Computed values

crystal & symmetry & case & functional & result \\
\hline
Ta$_{2}$O$_{5}$ & Pmmn, orthorhombic & +2% (100) biaxial strain & PET-MAD-S 1.6 (machine-learned potential) & energy relative to the unstrained structure 11.45 meV/atom; avg. in-plane stress (+ = tension) 6.345 GPa \\
Mg$_{3}$As$_{2}$ & Pn$\bar{3}$m, cubic & +2.4% (001) biaxial strain & PET-OMat-S+D3(BJ) (machine-learned potential) & energy relative to the unstrained structure 8.529 meV/atom; avg. in-plane stress (+ = tension) 2.354 GPa \\
ordered Sn$_{0.25}$Si$_{0.75}$O$_{2}$ & C2/m, monoclinic & -2% [010] uniaxial strain & PET-MAD-S 1.6 (machine-learned potential) & energy relative to the unstrained structure 5.864 meV/atom; uniaxial normal stress (compression negative) -10.98 GPa \\
LiCu$_{3}$ & I4/mmm, tetragonal & -1.5% equibiaxial strain in (110), other strain components zero & PET-MAD-S 1.6 (machine-learned potential) & energy relative to the unstrained structure 3.933 meV/atom; avg. in-plane stress (+ = tension) -3.783 GPa \\
InGaNSb & Pmc21 & +2% uniaxial strain along [001] & PET-OMAD-S (machine-learned potential) & energy relative to the unstrained structure 3.003 meV/atom; uniaxial normal stress (compression negative) 2.354 GPa \\
FeNi$_{7}$ & Cmmm, orthorhombic & +1.2% [001] uniaxial strain & EAM (force field) & energy relative to the unstrained structure 0.967 meV/atom; uniaxial normal stress (compression negative) 2.331 GPa \\
Sn$_{3}$PbSe$_{2}$Te$_{2}$ & I4/mmm, tetragonal & +1.5% (001) biaxial strain & DFT-LDA & energy relative to the unstrained structure 5.449 meV/atom; avg. in-plane stress (+ = tension) 2.123 GPa \\
CdI2-type HfSe$_{2}$ & - & shear strain of +3% between the [11$\bar{2}$0] and [0001] directions & r2SCAN+rVV10 & energy relative to the unstrained structure 0.789 meV/atom; shear stress σ$_{s}$ 0.338 GPa \\
matlockite (PbFCl) & P4/nmm & -3% uniaxial strain along [001] & DFT (PBEsol) & energy relative to the unstrained structure 2.357 meV/atom; uniaxial normal stress (compression negative) -1.289 GPa \\
HfSnO$_{4}$ & Cmmm, orthorhombic & +3% equibiaxial strain in (001), other strain components zero & PET-OMAD-S (machine-learned potential) & energy relative to the unstrained structure 26.39 meV/atom; avg. in-plane stress (+ = tension) 10.56 GPa \\
Cs2Pb2Cl3Br3 & P-4m2 & +1% biaxial strain in the (001) plane & PET-OMAD-S (machine-learned potential) & energy relative to the unstrained structure 1.230 meV/atom; avg. in-plane stress (+ = tension) 0.521 GPa \\
ordered LiTa$_{0.5}$Nb$_{0.5}$O$_{3}$ & R$\bar{3}$, rhombohedral & +2% (0001) biaxial strain & DFT (PBEsol) & energy relative to the unstrained structure 5.817 meV/atom; avg. in-plane stress (+ = tension) 4.649 GPa \\